HSE06+BSE run on SrMgO2 in I4_1/amd finished: refractive index at 589 nm with excitons = 1.960
HSE06+BSE run on Y2Ge2O7 in P2_1/m finished: refractive index at 589 nm with excitons = 1.920; vs experimental value: Y2Ge2O7 (P41212): refractive index 1.84
HSE06+BSE run on BaZnBO3F in P-6, biaxially strained by +3% in the (11-20) plane finished: refractive index at 589 nm with excitons = 1.797
HSE06+BSE run on Li2NaInI4 in P2/m finished: refractive index at 589 nm with excitons = 2.543